Within ωB97X-D3(BJ), the reactant complex of the gas-phase insertion Ni(tmeda)Cl2 + SiCl2 → Ni(SiCl3)(tmeda)Cl (triplet; tmeda: tetramethylethylenediamine) is found to have a length of the Ni–Cl bond that is cleaved in the reaction of 2.25 angstrom, a Mayer bond order of the reaction's scissile Ni–Cl bond of 0.73, a Ni-Si bond distance (bond that forms during the reaction) of 2.29 angstrom, a Ni-Si MBO (bond formed on reaction) of 0.82, a Si-Cl bond distance (bond that forms during the reaction) of 3.55 angstrom and a Si-Cl MBO (bond formed on reaction) of 0.02.

Within ωB97X-D3(BJ), the gas-phase reaction NiCl2 + HBr → NiBrCl + HCl is found to have a first reactant's reacting Ni–Cl bond length of 2.07 angstrom, a Mayer bond index for the Ni-Cl bond that reacts in the first reactant of 1.15, a Hirshfeld charge of Ni in the first reactant of 0.41 e, a H–Br bond length (reacting bond, second reactant) of 1.42 angstrom and a Mayer bond order of the second reactant's reacting hydrogen–bromine bond of 0.99.

Within ωB97X-D3(BJ), the pre-reactive complex for gas-phase ligand exchange between Ni(C2H5)Cl and Zn(C2H5)2 to form Ni(C2H5)2 and Zn(C2H5)Cl (singlet spin state) is found to have a length of the Ni–Cl bond that is cleaved in the reaction of 2.13 angstrom, a Mayer bond order of the reaction's scissile Ni–Cl bond of 0.74, a length of the Zn–C bond that is cleaved in the reaction of 1.99 angstrom, a Mayer bond order of the reaction's scissile Zn–C bond of 0.90, a Ni-C bond distance (bond that forms during the reaction) of 3.43 angstrom and a Ni-C MBO (bond formed on reaction) of 0.00.

the gas-phase protolysis NiCl2 + H2O2 → Ni(OOH)Cl + HCl was studied in ωB97X-D3(BJ), where its first reactant's reacting Ni–Cl bond length equals 2.07 angstrom, its Mayer bond index for the Ni-Cl bond that reacts in the first reactant equals 1.15, its Hirshfeld charge of Ni in the first reactant equals 0.41 e, its H–O bond length (reacting bond, second reactant) equals 0.97 angstrom and its Mayer bond order of the second reactant's reacting hydrogen–oxygen bond equals 0.98.

the transition state of the gas-phase ligand exchange NiCl2 + SiH3N(CH3)2 → Ni(N(CH3)2)Cl + SiH3Cl (triplet PES) was studied in ωB97X-D3(BJ), where its length of the breaking Ni–Cl bond equals 2.39 angstrom, its Mayer bond order of the breaking Ni–Cl bond equals 0.41, its length of the breaking Si–N bond equals 2.41 angstrom, its Mayer bond order of the breaking Si–N bond equals 0.28, its r_Ni–N (forming bond) equals 1.84 angstrom and its Mayer bond order of the incipient Ni···N bond equals 0.83.